Calculations on an As-for-S substitution (site 3 of 4) in Ca2GeS4 (P21) (1 in 16) with rev-vdW-DF2 yield a M_tot per cell of 0.999 μ_B and a largest local magnetic moment (spin contribution) of 0.334 μ_B. With MS-PBEl, we obtain for ordered Sn0.5Ge0.25Si0.25O2 (100) (Imm2) (9.7 Å film) a calculated band gap of 1.80 eV. Calculations on ScSbS2 (C2/c) with vdW-DF-C09 yield an average volume per atom of 23.4 A^3/atom. Calculations on an As-for-Se substitution in CuGePSe (R3m) (1 in 13) with vdW-DF3-opt2 yield a DOS within ~0.4 eV of E_F of 0.230 states/eV per atom. Calculations on VRb2Cl3F (100) (Immm) (10.5 Å film) with PBEsol (remark: not the ground state) yield a workfunction of 2.20 eV. Calculations on a neutral Ag self-interstitial in ordered RbAgSe0.5Te0.5 (P-6m2) (24-atom cell) with TM yield a calculated electronic gap between occupied and empty levels of 0.000 eV. With HSE06, we obtain for NbHfN2 (P-6m2) a DOS within ~0.4 eV of E_F of 0.232 states/eV per atom. Calculations on LaH2I (P-3m1) with r2SCAN+D3(BJ) yield an average volume per atom of 20.8 A^3/atom.